amorphous oxide of In and Zn in the atomic ratio 1:3, Zn atom (with a share of the trapped electrons; neighbours O at 1.98, 1.99 and 2.06 Å; nearest metal Zn at 2.51 Å; 1.91 Å from the defect) at an O vacancy (charge 0; the missing O was bonded to 4 Zn; nearest metals Zn at 1.5 Å, Zn at 1.9 Å, Zn at 2.2 Å, Zn at 2.3 Å and Zn at 3.3 Å)
functional: DFT (r2SCAN)
remark: not checked against measurements; a learned potential made the glass; includes a lasting rearrangement of the glass; with the core hole its sign may differ
initial-state ΔBE(Zn 1s) vs. the Zn mean in the defect-free film: 0.72 eV
Zn 1s binding energy shift in the initial-state approximation, relative to the same atom without the defect: 0.84 eV

β-Si3N4(0001) with 6.0 NH2/nm² and 6.0 NH/nm², band of the antisymmetric C-H stretch of CH3 bonded to N (2 modes per cell) at the reacting site after the step N-H* + SiMe2(NMe2)2 → N-SiMe2(NMe2)* + HNMe2, 1.5 nm² surface cell
functional: rev-vdW-DF2
remark: the product may have lower forms
avg. bond length (stretching bonds): 1.100 Å

reaction chain-C6* → CCCCC* + C* on Al-terminated γ-TiAl(110), chain-C6: a chain of bare carbon atoms
functional: RPBE//rev-vdW-DF2
remark: the surface itself rearranges; a much lower path may exist
transition-state energy relative to the adsorbed reactant: 1.46 eV

bare TiN(100) surface, (2,4-dimethylpentadienyl)(ethylcyclopentadienyl)ruthenium adsorbed on a full inhibitor layer of acetylacetone (enol) (bound by Hacac → C5H7O2* + ½ H2; 3.4 per nm²), surface cell area 1.78 nm²
functional: rev-vdW-DF2//r2SCAN+rVV10
remark: not checked against measurements; its electronic state is in doubt
non-dissociative adsorption energy (negative if bound): -0.51 eV

pseudomorphic Pb/Nb(100), 2 monolayers
functional: r2SCAN+rVV10
electronic work function (EWF): 4.05 eV
nearest-neighbour distance between first-layer atoms and substrate Nb atoms: 3.08 Å
QTAIM (Bader) charge per atom of the first layer: -0.37 e
layer-resolved Hirshfeld spin moment per atom of the top layer, absolute value: 0.00 Bohr magnetons

Sr-doped, O-deficient tetragonal Hf0.5Zr0.5O2 (P42/nmc) with Sr on 3.12% of cation sites and compensating vacancies on 1.56% of O sites, film constrained in plane to the (111) net of the polar phase, biaxially strained by +1%, own lowest-energy orientation, alloy modeled by one Zr16Hf15SrO63 SQS
functional: DFT (r2SCAN)
remark: not checked against measurements; the tetragonal cell is distorted, and is tetragonal only on average
ε∞ (mean): 4.84

amorphous Ga-Zn oxide (Ga:Zn = 1:5), H atom (neighbours Zn at 1.64 Å (which has 3 O), Zn at 1.78 Å (3 O), Zn at 1.95 Å (3 O); nearest O at 2.68 and 2.78 Å) at interstitial H (charge -1; as H on metal; nearest metals Zn at 1.6 Å, Zn at 1.8 Å, Zn at 1.9 Å, Zn at 3.3 Å and Zn at 3.4 Å)
functional: LAK on r2SCAN geometries
remark: such values missed their lab check, which had only other elements; a learned potential made the glass; usually not the lowest form at this charge
²H NMR quadrupolar coupling parameter C_Q: 0.060 MHz
electric field gradient asymmetry parameter: 0.44

dicobalt hexacarbonyl tert-butylacetylene adsorbed on bare α-quartz SiO2(0001), closed by siloxane bridges, intact molecule, surface coverage 0.70 nm^-2
functional: rev-vdW-DF2//r2SCAN+rVV10
remark: not checked against measurements
adsorption energy, defined as E(adsorbate/surface) − E(surface) − E(free adsorbate): -0.64 eV

Cp adsorbed on Si-terminated NbSi2(10-12)
functional: RPBE//rev-vdW-DF2
remark: the same calculation in rev-vdW-DF2 missed its lab check
ΔEf [CH4(g)/H2(g) reference]: 6.54 eV

initially clean NiAl(110) after adsorption of 4.3 I atoms per nm², removal of one surface atom as NiI2(g), 0.92 nm² supercell
functional: RPBE//r2SCAN+rVV10
remark: not checked against measurements; an upper bound
minimum removal energy over the sites sampled, any ligands coming from the surface: 3.61 eV

pre-reactive complex for the oxidative addition reaction RhCl(PF3) + H2 → RhH2Cl(PF3) in the gas phase, spin triplet
functional: ωB97X-D3(BJ)
interatomic distance for the H–H bond that undergoes cleavage: 0.78 Å
breaking H–H bond order from Mayer analysis: 0.84
Rh–H distance for the shorter bond formed in the reaction: 2.16 Å
Mayer bond order (MBO) of the shorter Rh–H bond made in the reaction: 0.15
bond distance d_Rh–H of the longer bond created by the reaction: 2.18 Å
Rh-H Mayer index, longer of the reaction's new bonds: 0.16

pristine Mo(110), reaction Mo(CO)6 → Mo(CO)5* + CO* at a full inhibitor layer of butanethiol (bound by BuSH → C4H9S* + ½ H2; 5.9 per nm²), 1.54 nm² surface unit cell, gas-phase pressure of 10 Pa
functional: transition-state theory on optB88-vdW//r2SCAN+rVV10
remark: not checked against measurements; a higher saddle may lie on the way; from a constrained structure, not a true saddle; other bonds change too; the inhibitors move aside, over an unknown barrier; the top may be a constrained point on the way into the layer; with estimated vibrations
log10(k_−1/s⁻¹) for the reverse step at 250 °C: -8.6

NiCl2 (10-14) surface, reaction Ni* + CH3CN(g) → Ni(CH3CN)* at a top Ni atom (originally bonded to 5 Cl), 1.44 nm² supercell
functional: ωB97M-V//r2SCAN+rVV10
remark: not checked against measurements
reaction energy for uptake of the ligand: -0.83 eV

polar orthorhombic (Pca21) HfO2 with Y on 6.25% of the cation sites and Ta on 6.25% of the cation sites, (001) film at -2% biaxial strain, one quasi-random Hf28Y2Ta2O64 cell
functional: DFT (r2SCAN)
remark: not checked against measurements
calculated band gap (counting any defect levels): 4.24 eV

Ag interstitial near the amorphous HfO2/amorphous In3GaZn2O8 interface, 0.5 Å into the amorphous In3GaZn2O8 from interface 2, bonded to 4 O at charge +3, bonded to 3 O + 1 Zn at charge +1
functional: hybrid DFT (HSE06)
remark: one site in one model; includes a wider rearrangement of the stack; this method missed its lab check
effective electron correlation energy, U_eff, of the defect in charge state +2: 0.17 eV

the gas-phase dissociation MnOF → MnF + O
functional: B2GP-PLYP-D3(BJ)//ωB97X-D3(BJ)
remark: not checked against measurements
D_0: 3.78 eV